{"compound": "interstitial Se in the amorphous film of an a-Ti0.50Si0.50/Si contact (site 2, 2 Ti and 6 Si neighbors, sample 1)", "method": "HSE06 + spin-orbit coupling", "segregation energy from the bulk [eV]": -2.13, "shift of the electron barrier [eV]": 0.046}